Computed values

bare noncrystalline HfO2, reaction Ru(dmbd)(CO)3 → RuC9H10O3* (in which its C bonds to the surface's O; Ru(dmbd)(CO)3 = tricarbonyl(2,3-dimethylbutadiene)ruthenium), 1.19 nm² surface unit cell, gas-phase pressure of 10 Pa by transition-state theory on HSE06-D3(BJ)//r2SCAN+rVV10 (remark: r2SCAN+rVV10 missed its lab check on sticking probabilities; one patch of a glass that a learned potential made; the product can fall back, so it assumes a further step that takes 1 s) -> log10 of the net rate per site in s⁻¹, ignoring competing reactions (150 °C) 1.2, log10 of the net rate per site in s⁻¹, ignoring competing reactions (250 °C) -1.9, log10 of the net rate per site in s⁻¹, ignoring competing reactions (350 °C) -4.3, log10 of the net rate per site in s⁻¹, ignoring competing reactions (450 °C) -6.1